Computed values

With r2SCAN+rVV10, we obtain for tungsten sulfoselenide (P-3m1) a hole effective mass in the lightest direction of 0.67 m0, a highest hole effective mass in any crystal direction of 1.57 m0, a m*_DOS,h of 0.84 m0, an energy separation between the highest and second-highest valence bands at the VBM k-point of 1.13 eV, a minimum energy spacing between the highest and second-highest valence bands near the band edge of 0.54 eV and a depth of the highest opposite-spin valence state below the valence band maximum of 0.00 eV.

Calculations on Cd2P3Cl (C2/c) with a calculation of effective masses (r2SCAN on HSE06's structure, without spin-orbit coupling) yield a hole effective mass in the lightest direction of 0.40 m0, a highest hole effective mass in any crystal direction of 0.81 m0, an energy separation between the highest and second-highest valence bands at the VBM k-point of 0.82 eV, a minimum energy separation to the next conduction band for states near the CBM of 1.03 eV, a minimum energy spacing between the highest and second-highest valence bands near the band edge of 0.46 eV and a direction-averaged effective mass of electrons or holes, whichever is heavier (r2SCAN) of 0.60 m0.

With a calculation of effective masses (r2SCAN on HSE06+D3's structure, without spin-orbit coupling), we obtain for HfPI (Pmmn) a hole effective mass in the lightest direction of 0.12 m0, a highest hole effective mass in any crystal direction of 0.47 m0, an energy separation between the highest and second-highest valence bands at the VBM k-point of 0.11 eV, a minimum energy separation to the next conduction band for states near the CBM of 0.00 eV and a minimum energy spacing between the highest and second-highest valence bands near the band edge of 0.06 eV.

Calculations on CIPSe (R3) with a calculation of effective masses (r2SCAN on HSE06+D3's structure, without spin-orbit coupling) yield a hole effective mass in the lightest direction of 0.76 m0, a highest hole effective mass in any crystal direction of 8.17 m0, an energy separation between the highest and second-highest valence bands at the VBM k-point of 0.06 eV, a minimum energy separation to the next conduction band for states near the CBM of 0.84 eV and a minimum energy spacing between the highest and second-highest valence bands near the band edge of 0.00 eV.